DFT results

At the PET-OMat-S (machine-learned potential) level, Mn8CrVTi6 (I4/mmm, no. 139) shows a c44 of 51.05 GPa, a ν_VRH of 0.309, a longitudinal sound velocity v_l (polycrystalline) of 6.105 km s⁻¹, a shear sound speed (polycrystalline) of 3.207 km s⁻¹ and a θ_D^el of 456.2 K.
According to PET-OMat-S (machine-learned potential), CuPt8 (I4/mmm, no. 139) (constrained to the Rh8Cu lattice) has a c44 of 137.7 GPa, a ν_VRH of 0.382, a longitudinal sound velocity v_l (polycrystalline) of 4.811 km s⁻¹, a shear sound speed (polycrystalline) of 2.105 km s⁻¹ and a θ_D^el of 294.5 K.
According to PET-MAD-S 1.6 (machine-learned potential), Ga2Ru3Mo3 (R3m, no. 160) has a c44 of 96.22 GPa, a ν_VRH of 0.319, a longitudinal sound velocity v_l (polycrystalline) of 6.011 km s⁻¹, a shear sound speed (polycrystalline) of 3.097 km s⁻¹ and a θ_D^el of 423.7 K.
At the MACE-MPA-0 (machine-learned potential) level, PdAu2Co (P4/mmm, no. 123) shows a c44 of 73.80 GPa, a ν_VRH of 0.367, a longitudinal sound velocity v_l (polycrystalline) of 3.678 km s⁻¹, a shear sound speed (polycrystalline) of 1.684 km s⁻¹ and a θ_D^el of 225.8 K.
At the PET-MAD-S 1.6 (machine-learned potential) level, Cu3K2RbSb2 (R-3m, no. 166) (constrained to the RbK2Cu3As2 lattice) shows a c44 of 22.78 GPa, a ν_VRH of 0.329, a longitudinal sound velocity v_l (polycrystalline) of 3.510 km s⁻¹, a shear sound speed (polycrystalline) of 1.772 km s⁻¹ and a θ_D^el of 202.1 K.
According to PET-MAD-S 1.6 (machine-learned potential), Al4W (I4/m, no. 87) (remark: doubtful: the cell is unstable against strain in DFT) has a c44 of 101.1 GPa, a ν_VRH of 0.226, a longitudinal sound velocity v_l (polycrystalline) of 6.159 km s⁻¹, a shear sound speed (polycrystalline) of 3.663 km s⁻¹ and a θ_D^el of 488.9 K.
According to SevenNet-0 (machine-learned potential), Zn2MnCaBaAs2O2 (I4mm, no. 107) has a c44 of 16.62 GPa, a ν_VRH of 0.326, a longitudinal sound velocity v_l (polycrystalline) of 4.079 km s⁻¹, a shear sound speed (polycrystalline) of 2.071 km s⁻¹ and a θ_D^el of 259.4 K.
At the SevenNet-0 (machine-learned potential) level, NiFe4Ti5 (P4/mmm, no. 123) shows a c44 of 14.75 GPa, a ν_VRH of 0.434, a longitudinal sound velocity v_l (polycrystalline) of 5.840 km s⁻¹, a shear sound speed (polycrystalline) of 1.995 km s⁻¹ and a θ_D^el of 286.5 K.